Relaxed structures from a DFT study of the reaction Cu(hfac)(cod)* + H* → Cu(cod)* + Hhfac* on Al-terminated θ-CuAl2(001) precovered with 13.7 H per nm²

They can include metastable forms and reference structures, such as a clean host or a free molecule. Learned potentials proposed many of the starting structures, and made any amorphous part.

A slab (Al80Cu30H25), relaxed in rev-vdW-DF2 with the first 60 atoms held:
135
Lattice="13.5152 0 0 0 13.5152 0 0 0 27.5" pbc="T T F"
Al 2.275 0.068 6
Al 5.474 0.428 6
Al 13.447 2.275 6
Al 3.131 2.635 6
Al 7.681 2.771 6
Al 10.88 3.131 6
Al 5.338 4.978 6
Al 8.537 5.338 6
Al 13.087 5.474 6
Al 2.771 5.834 6
Al 10.744 7.681 6
Al 0.428 8.041 6
Al 4.978 8.177 6
Al 8.177 8.537 6
Al 2.635 10.384 6
Al 5.834 10.744 6
Al 10.384 10.88 6
Al 0.068 11.24 6
Al 8.041 13.087 6
Al 11.24 13.447 6
Cu 0 0 7.218
Cu 9.461 1.352 7.218
Cu 5.406 2.703 7.218
Cu 1.352 4.055 7.218
Cu 10.812 5.406 7.218
Cu 6.758 6.758 7.218
Cu 2.703 8.109 7.218
Cu 12.164 9.461 7.218
Cu 8.109 10.812 7.218
Cu 4.055 12.164 7.218
Al 3.987 0.924 8.435
Al 7.186 1.284 8.435
Al 11.736 1.419 8.435
Al 1.419 1.779 8.435
Al 9.393 3.627 8.435
Al 12.591 3.987 8.435
Al 3.627 4.122 8.435
Al 6.826 4.482 8.435
Al 1.284 6.33 8.435
Al 4.482 6.69 8.435
Al 9.033 6.826 8.435
Al 12.232 7.186 8.435
Al 6.69 9.033 8.435
Al 9.889 9.393 8.435
Al 0.924 9.529 8.435
Al 4.122 9.889 8.435
Al 12.096 11.736 8.435
Al 1.779 12.096 8.435
Al 6.33 12.232 8.435
Al 9.529 12.591 8.435
Cu 0 0 9.653
Cu 9.461 1.352 9.653
Cu 5.406 2.703 9.653
Cu 1.352 4.055 9.653
Cu 10.812 5.406 9.653
Cu 6.758 6.758 9.653
Cu 2.703 8.109 9.653
Cu 12.164 9.461 9.653
Cu 8.109 10.812 9.653
Cu 4.055 12.164 9.653
Al 2.298 0.131 10.724
Al 8.338 8.479 10.65
Al 5.796 10.69 10.743
Al 10.442 10.965 10.743
Al 7.926 13.12 10.694
Al 3.098 2.647 10.836
Al 7.638 2.808 10.751
Al 11.026 3.041 10.775
Al 13.083 5.421 10.848
Al 0.41 7.976 10.823
Al 5.354 0.448 10.908
Al 0.063 2.244 10.944
Al 5.308 4.964 10.908
Al 8.523 5.353 10.892
Al 2.761 5.828 10.898
Al 10.939 7.583 10.927
Al 4.94 8.101 10.885
Al 2.66 10.368 10.873
Al 0.072 11.227 10.867
Al 11.26 13.494 10.872
Cu 8.134 10.738 12.049
Cu 9.503 1.284 12.09
Cu 5.352 2.66 12.144
Cu 10.762 5.294 12.097
Cu 2.706 8.094 12.132
Cu 12.183 9.481 12.118
Cu 4.094 12.116 12.141
Cu 13.446 13.441 12.138
Cu 1.304 4.112 12.156
Cu 6.716 6.652 12.193
Al 9.193 3.521 12.809
Al 6.58 9.127 12.814
Al 9.858 9.226 12.813
H 0.006 1.316 12.943
Al 1.815 12.129 12.916
Al 9.496 12.516 12.905
Al 7.213 1.193 13.029
Al 6.432 12.246 13.016
Al 0.972 9.455 13.112
Al 3.588 3.966 13.185
Al 11.612 1.236 13.449
Al 1.49 6.324 13.409
Al 4.47 6.903 13.42
Al 4.229 0.769 13.479
Al 6.502 4.433 13.47
H 11.366 5.638 13.494
Al 8.997 6.488 13.451
H 7.259 7.522 13.451
Al 3.89 9.969 13.474
Al 12.292 11.629 13.458
H 2.486 1.086 13.58
Al 12.735 4.378 13.551
H 13.309 6.71 13.562
H 11.959 2.873 13.741
Al 1.563 2.444 13.978
H 8.084 3.812 14.025
H 3.945 5.375 13.983
H 9.436 8.117 13.991
H 5.543 9.573 14.029
H 1.374 10.896 14.002
H 10.642 12.035 14.019
Al 12.473 8.091 14.109
H 3.051 3.193 14.624
H 0.483 8.763 14.634
H 11.535 0.621 14.924
H 8.862 5.936 14.942
H 1.932 6.193 14.942
H 4.807 7.497 14.868
H 4.577 0.682 15.038
H 6.022 4.648 14.984
H 3.395 10.114 14.99
H 12.75 11.298 14.962
H 12.975 4.782 15.08
H 0.652 2.204 15.257
H 11.576 7.823 15.387
